First-principles data

1. GB diffusion of Si in the Σ5 (310)[001] symmetric tilt GB of fcc Cu: GGA-PBEsol (remark: the same calculation in r2SCAN missed its lab check) migration barrier of the pair of substitutional Si and a vacancy on Cu sites (along [001]) 0.73 eV, migration barrier of the pair of substitutional Si and a vacancy on Cu sites (along [1-30]) 0.99 eV, migration barrier of the Si interstitial or interstitialcy (along [001]) 0.44 eV, migration barrier of the Si interstitial or interstitialcy (along [1-30]) 1.02 eV